We ran rev-vdW-DF2 on the reaction Al(C2H5)2(hfac)* → Al(C2H5)2* + hfac* on Al/Cu-terminated θ-CuAl2(101) (hfac: hexafluoroacetylacetonate) (remark: this method missed its lab check; the path may rise further; only an estimate, as no saddle converged) and found that its activation barrier from the adsorbed reactant is 0.93 eV and its energy of the transition state relative to the gas-phase reactant is -0.90 eV.
When an N atom (in C2H8N, which has no bond to the surface; bonded to 2 H and 2 C; donating 2 H bonds to O) of reacted HNMe2 (turned into C2H8N (with H from the slab, with no bond to the surface)) on hydroxylated α-Al2O3(0001) substrate with 5.1 × 10¹⁴ terminal and 5.1 × 10¹⁴ bridging OH groups per cm² (surface concentration Γ = 0.73 nm⁻²) is calculated with HSE06 ΔSCF on r²SCAN+rVV10 geometries (remark: other products may be lower), the core-level N 1s binding energy (from the vacuum level of the adsorbate-free surface, calibrated to one measured line) is 407.63 eV.